Computed values

Q: What does r2SCAN+rVV10 give for the (010) surface of V4Cr3 in Cm (4.3 Å film)?
A: The DOS within ~0.2 eV of EF is 1.139 states/eV per atom.

Task: estimate the LDA result for Au1 In1 in P63/mmc, hexagonal.
Answer: DOS within ~0.2 eV of EF 0.418 states/eV per atom and avg. Fermi velocity vF 10.34 10⁵ m/s

Task: estimate the LDA result for the (11-20) surface of CaYS2 in P63/mmc (9.7 Å film).
Answer: DOS within ~0.2 eV of EF 0.578 states/eV per atom

Task: estimate the GGA-PBEsol result for Co4 Ni1 Pd1 in Amm2, orthorhombic.
Answer: DOS within ~0.2 eV of EF 0.889 states/eV per atom, electron spin polarization in an energy window around EF -66.58 %, arithmetic mean of the Voigt and Reuss shear moduli 100.1 GPa, VRH Young's modulus 262.1 GPa, highest spin moment of any atom 1.762 μB and Poisson's ratio (Voigt–Reuss–Hill average) 0.310